the reaction Ir(cod)(Cp)* + O* → Ir(cyclo[CCH2CH2CHCHCH2CH2CH])(Cp)* + OH* on Ir(211) precovered with 7.7 O per nm², 1.82 nm² cell, cod: 1,5-cyclooctadiene by rev-vdW-DF2 (remark: this method missed its lab check on clean surfaces' barriers) => barrier height from the separately adsorbed reactants 0.97 eV
the reaction W(C6H6)* + O* → W* + cyclo[CH(O)CHCHCHCHCH]* on W(110) by rev-vdW-DF2 (remark: this method missed its lab check; an adsorbate's ring lies on the surface, and has nearly left its metal; the barrier may be far too high, as the path may not begin at the reactant's lowest pose; only an estimate, as no saddle converged) => barrier height from the separately adsorbed reactants 2.46 eV
the reaction MoF6* + SiH3* → MoF5* + SiH3F* on Si-terminated Mo5Si3(110) by RPBE//rev-vdW-DF2 (remark: a lower path, on which other bonds change too, may exist; further bonds break past the saddle) => barrier height from the separately adsorbed reactants 1.47 eV
reaction Ni(Cp)* + H* → Ni* + CpH* on Ni(111) by r²SCAN+rVV10//rev-vdW-DF2 (remark: the same calculation in rev-vdW-DF2 missed its lab check; the saddle is only one stage's, and another may be higher; DFT didn't follow the whole path) => barrier height from the separately adsorbed reactants 1.33 eV
reaction Zr(CH3O)* + H* → Zr* + CH3OH* on Al-terminated D023-ZrAl3(110) by rev-vdW-DF2 (remark: this method missed its lab check; the saddle is only one stage's, and another may be higher; DFT didn't follow the whole path) => barrier height from the separately adsorbed reactants 2.15 eV
reaction MoH2Cp2* + H* → MoHCp2* + H2* on Mo/N-terminated β-Mo2N(001) by RPBE//rev-vdW-DF2 (remark: an adsorbate's ring lies on the surface, and has nearly left its metal; only an estimate, as no saddle converged) => barrier height from the separately adsorbed reactants 2.24 eV
MoCl4* + SiI3* → MoCl3* + SiClI3* on the Mo/Si-terminated tetragonal MoSi2(110) surface by optB88-vdW//rev-vdW-DF2 (remark: the same calculation in rev-vdW-DF2 missed its lab check) => barrier height from the separately adsorbed reactants 1.20 eV
Pt(CH2CHCH2) + O → Pt(CH2CHCH) + OH reaction with all species adsorbed on Pt(111) by optB88-vdW//rev-vdW-DF2 (remark: the same calculation in rev-vdW-DF2 missed its lab check) => barrier height from the separately adsorbed reactants 1.44 eV
Ti(CH3)Cl3* + SiI3* -> Ti(CH3)Cl2* + SiClI3* on Si/Ti-terminated Ti5Si3 (0001) by RPBE//rev-vdW-DF2 (remark: the program warned about an electronic state; only an estimate, as no saddle converged) => barrier height from the separately adsorbed reactants 2.01 eV
H-transfer step N2H4(ad) + hfac(ad) → NH2NH(ad) + hfacH(ad) on the (100) facet of Rh, Hhfac: hexafluoroacetylacetone (enol), hfac: hexafluoroacetylacetonate by optB88-vdW//rev-vdW-DF2 (remark: the same calculation in rev-vdW-DF2 missed its lab check; a lower minimum lies just before the saddle) => barrier height from the separately adsorbed reactants 0.12 eV
reaction Ru(tmm)(CO)3* + O* → Ru(tmm)(CO)2* + CO2* on Ru(10-15) precovered with 8.9 O per nm², 1.69 nm² cell, tmm: trimethylenemethane by r²SCAN+rVV10//rev-vdW-DF2 (remark: the same calculation in rev-vdW-DF2 missed its lab check on clean surfaces' barriers; the layer rearranges into a higher form than its reference, and a lower one may exist; an adsorbed state may be short-lived; the layer rearranges into a lower form than its reference; the layer has a lower arrangement that the search missed; the barrier may be far too high, as the path may not begin at the reactant's lowest pose; the search may have missed a lower arrangement of the layer; the barrier may be too low, as DFT didn't follow the whole path; DFT didn't follow the whole path) => barrier height from the separately adsorbed reactants 1.69 eV
reaction HfCpNCl* + H* → HfCpN* + HCl* on Hf/N-terminated HfN(100) by rev-vdW-DF2 (remark: this method missed its lab check; only an estimate, as no saddle converged; a reactant or product has no intact minimum) => barrier height from the separately adsorbed reactants 3.57 eV
TiF2* + H* -> TiF* + HF* on Si/Ti-terminated C54 TiSi2 (131) (lattice parameters a < b < c) by optB88-vdW//rev-vdW-DF2 (remark: the same calculation in rev-vdW-DF2 missed its lab check) => barrier height from the separately adsorbed reactants 2.75 eV
bimolecular surface step on Al/Co-terminated CoAl(110) that takes Co(tmeda)Cl2* + AlCl3* to Co(tmeda)Cl* + AlCl4*, tmeda: tetramethylethylenediamine by RPBE//rev-vdW-DF2 (remark: may include the slab's own magnetism; the program warned about an electronic state; a lower minimum lies just before the saddle; only an estimate, as no saddle converged; further bonds break past the saddle) => barrier height from the separately adsorbed reactants 0.89 eV
reaction IrF6* + Al* → IrF5* + AlF* on Al/Ir-terminated IrAl(110) precovered with 3.9 Al per nm², surface cell area 1.02 nm² by optB88-vdW//rev-vdW-DF2 (remark: the same calculation in rev-vdW-DF2 missed its lab check on clean surfaces' barriers; an adsorbed state may be short-lived; it may split as it lands; the saddle is mainly another motion than the bond's breaking; further bonds break past the saddle) => barrier height from the separately adsorbed reactants 0.32 eV
AlCl3* + CuI* → AlCl3I* + Cu* over Al/Cu-terminated η2-CuAl(001), axes labelled so that b < c < a by optB88-vdW//rev-vdW-DF2 (remark: the same calculation in rev-vdW-DF2 missed its lab check; the barrier may be too low, as DFT didn't follow the whole path) => barrier height from the separately adsorbed reactants 1.50 eV
H2* + F* → HF* + H* on Al/Rh-terminated RhAl(110) with a F precoverage of 9.9 per nm², surface cell area 1.01 nm² by r²SCAN+rVV10//rev-vdW-DF2 (remark: the same calculation in rev-vdW-DF2 missed its lab check on clean surfaces' barriers; the surface itself rearranges; it may split as it lands; the layer rearranges into a lower form than its reference; the layer has a lower arrangement that the search missed; the barrier may be too high, as the path starts above the reactants' lowest state; the search may have missed a lower arrangement of the layer; may include a further rebuilding of the surface; only an estimate, as no saddle converged) => barrier height from the separately adsorbed reactants 1.54 eV
reaction Hf(CH3O)(MeCp)2(CH3)* + H* → Hf(CH3O)(MeCp)(CH3)* + MeCpH* on Si-terminated HfSi(210) (axes b < c < a), MeCpH: 1-methylcyclopentadiene by RPBE//rev-vdW-DF2 (remark: the path may rise further; only an estimate, as no saddle converged) => barrier height from the separately adsorbed reactants 1.59 eV
reaction Al(CH3CH(CH2)CH3)3Cl* + Ni(tmeda)Cl* → Ni(CH3CH(CH2)CH3)(tmeda)Cl* + Al(CH3CH(CH2)CH3)2Cl* on Al-terminated NiAl(100), tmeda: tetramethylethylenediamine by r²SCAN+rVV10//rev-vdW-DF2 (remark: the same calculation in rev-vdW-DF2 missed its lab check; close to its periodic image, so may depend on the cell's size; only an estimate, as no saddle converged) => barrier height from the separately adsorbed reactants 3.05 eV
Al(C2H5)2* + RuCl4* -> Al(C2H5)2Cl* + RuCl3* on Al/Ru-terminated RuAl (110) by r²SCAN+rVV10//rev-vdW-DF2 (remark: the same calculation in rev-vdW-DF2 missed its lab check; the slab's lower magnetic state isn't used) => barrier height from the separately adsorbed reactants 0.46 eV
reaction ZrF4* + Si* → ZrF3* + SiF* on Si-terminated ZrSi2(021) (axes c < a < b) by r²SCAN+rVV10//rev-vdW-DF2 (remark: the same calculation in rev-vdW-DF2 missed its lab check; the saddle is only one stage's, and another may be higher; DFT didn't follow the whole path) => barrier height from the separately adsorbed reactants 0.77 eV
the reaction H2* + Cl* → HCl* + H* on Ni/Si-terminated NiSi(010) (axes b < a < c) by r²SCAN+rVV10//rev-vdW-DF2 (remark: the same calculation in rev-vdW-DF2 missed its lab check) => barrier height from the separately adsorbed reactants 0.89 eV
CH3OH* + O* → CH3O* + OH* over Mo(110) at an O precoverage of 10.7 per nm², surface cell area 1.12 nm² by rev-vdW-DF2 (remark: this method missed its lab check on clean surfaces' barriers; the layer has a lower arrangement that the search missed; the layer rearranges into a higher form than its reference, and a lower one may exist) => barrier height from the separately adsorbed reactants 0.62 eV, change in transition-state energy from the clean surface, with both energies relative to the gas 0.73 eV
reaction Ni(tmeda)Cl2* + Al* → Ni(tmeda)Cl* + AlCl* on Al-terminated Ni2Al3(10-11), tmeda: tetramethylethylenediamine by rev-vdW-DF2 (remark: this method missed its lab check; the barrier may be too low, as DFT didn't follow the whole path) => barrier height from the separately adsorbed reactants 0.53 eV
the reaction acac* + H2O2* → Hacac* + OOH* on Cu(111), Hacac: acetylacetone (enol), acac: acetylacetonate by r²SCAN+rVV10//rev-vdW-DF2 (remark: the same calculation in rev-vdW-DF2 missed its lab check; a lower minimum lies just before the saddle; the top lies below the separated reactants or products) => barrier height from the separately adsorbed reactants -0.12 eV
reaction WOF4* + Si* → WOF3* + SiF* on Si-terminated tetragonal WSi2(112) precovered with 12.9 O per nm², surface cell area 1.24 nm² by RPBE//rev-vdW-DF2 (remark: the surface itself rearranges; it may split as it lands; the layer rearranges into a higher form than its reference, and a lower one may exist; the barrier may be too high, as the path starts above the reactants' lowest state; may include a further rebuilding of the surface) => barrier height from the separately adsorbed reactants 2.67 eV
reaction Ti(CH3)Cl3* + Al* → Ti(CH3)Cl2* + AlCl* on Al-terminated Al3Ti(110) by r²SCAN+rVV10//rev-vdW-DF2 (remark: the same calculation in rev-vdW-DF2 missed its lab check) => barrier height from the separately adsorbed reactants 0.83 eV
reaction H2* + Cl* → HCl* + H* on Ni-terminated δ-Ni2Si(100) (axes b < a < c) precovered with 5.7 Cl per nm², surface cell area 1.05 nm² by RPBE//rev-vdW-DF2 => barrier height from the separately adsorbed reactants 1.02 eV
Langmuir–Hinshelwood step HI* + O* → OH* + I* on Co/Si-terminated CoSi2(110) by rev-vdW-DF2 (remark: this method missed its lab check; a lower minimum lies just before the saddle; the top lies below the separated reactants or products) => barrier height from the separately adsorbed reactants -0.12 eV
the reaction Al(C2H5)3I* + Cu* → Al(C2H5)2I* + Cu(C2H5)* on Al/Cu-terminated θ-CuAl2(101) by optB88-vdW//rev-vdW-DF2 (remark: the same calculation in rev-vdW-DF2 missed its lab check; a lower path, on which other bonds change too, may exist; only an estimate, as no saddle converged) => barrier height from the separately adsorbed reactants 0.59 eV